According to r2SCAN+rVV10, a Pca2_1 ZrO2 (011) slab in vacuum (12 cation layers) (spontaneous polarization along c, (1×2) supercell, 1 O²⁻/76 Å² shifted from the − face to the + face) (remark: not checked against measurements; the bare film is only metastable) has an energy change from the bare film (per pair of charges put on the faces, negative if favorable) of -3.420 eV and a change in ionisation energy from the bare film (from the bulk band edge, mean of both faces) of -0.16 eV.

At the r2SCAN+rVV10 level, a t-Hf0.5Zr0.5O2 (110) slab in vacuum (P42/nmc, 6 cation layers) (2 O replaced (2 F for each) per 26 Å² surface cell per side, layer-by-layer Hf/Zr ordering, indices of the 3.6 × 3.6 × 5.2 Å bulk cell) (remark: not checked against measurements; the bare film is only metastable; it may have no barrier to the lower form; only metastable) shows an energy change from the bare film (per O replaced by 2 F, taking up HF and giving off H2O, negative if favorable) of -2.913 eV and a change in ionisation energy from the bare film (from the bulk band edge, mean of both faces) of 0.15 eV.

At the r2SCAN+rVV10 level, a Pca2_1 HfO2 (011) slab in vacuum (8 cation layers) (Ps along c, 2 × (OH⁻ on the + face, H⁺ on the − face) adsorbed per cell of area 37 Å²) (remark: not checked against measurements; includes the effect of the field from its faces' net charge; the bare film is only metastable; it may have no barrier to the lower form; only metastable) shows an energy change from the bare film (per pair of charges put on the faces, taking up H2O, negative if favorable) of -2.007 eV.